Simulation summary

At the HSE level, the (11-20) surface of U2SbN2 (P-3m1) (7.6 Å film) (remark: doubtful: it includes the strain energy of another functional's geometry) shows a surface energy per unit area of 0.92 J/m².
According to DD-RSH-CAM, the Sb_S defect (site 1 of 3) in Li2B2S5 (Cmcm) (1/30 substitution) has a calculated energy of the lowest unoccupied state relative to the highest occupied state of 2.448 eV, a cell spin magnetic moment of 1 μ_B and a largest local spin magnetic moment μ_spin of 0.191 μ_B.
According to BLYP, the H_N defect in Ti2AlN MAX phase (1/8 substitution) has a near-Fermi-level density of states (DOS, window half-width ≈ 0.4 eV) of 0.537 states/eV per atom.
At the GGA-PBEsol level, CuInS2 (Pna21) (remark: doubtful: the gap is so narrow that the bands may be crossed or inverted) shows a calculated smallest valence-to-conduction band gap at the same k-point of 0.029 eV. As measured, CuInS2 (tetragonal, I-42d) has a band gap of 1.5 eV (direct).
At the GW (G0W0@HSE06) level, α-CaB2H8 (Fddd) shows a calculated width of the largest electronic gap close to EF of 8.687 eV and a calculated energy of the lowest unoccupied state relative to the highest occupied state of 8.687 eV.
At the mTASK level, the (110) surface of YCuP (I41md) (slab thickness = 5.5 Å) shows a calculated smallest valence-to-conduction band gap at the same k-point of 0.539 eV.
According to MACE-MPA-0 (machine-learned potential), the (100) surface of RbBaBr3 (Pmmn) (slab thickness = 9.8 Å) has a surface energy per unit area of 0.22 J/m².
At the r²SCAN level, the As_P defect in Ba2ScP2 (C2/c) (1/12 substitution) shows a substitutional energy of -0.07 eV.
According to r2SCAN+D3(BJ), a sheet of Nb2Sn3S10 (C2/m) (2 layers) has an EA of 5.71 eV.
At the PET-OMat-S (machine-learned potential) level, a neutral Ta-on-Sb antisite in Ta2NbSb (P42/mmc) (32-atom cell, from the pure elements) shows a formation enthalpy of 0.40 eV.
At the r²SCAN level, the Sn_Ga defect in a sheet of In3GaSe3S (1/4 substitution) shows a calculated width of the largest electronic gap close to EF of 1.404 eV and a calculated energy of the lowest unoccupied state relative to the highest occupied state of 0.000 eV.
At the r²SCAN level, a neutral Ba vacancy (site 1 of 2) in KBa2TlI6 (R3) (30-atom cell, from the pure elements) shows a formation enthalpy of 7.47 eV.
According to MACE-MPA-0 (machine-learned potential), hexagonal URe2 has an E_form of -0.01 eV/atom.
At the r2SCAN+SOC level, the Sb_In defect in thortveitite-type In2Si2O7 (1/10 substitution) shows a substitutional energy of 2.16 eV.
According to r²SCAN, W2IrRh (P4/mmm) has a mean atomic volume of 14.8 Å³ per atom.
According to HSE03, the (100) surface of CuSbSe (Pmn21) (slab thickness = 3.8 Å) has a calculated smallest valence-to-conduction band gap at the same k-point of 0.951 eV.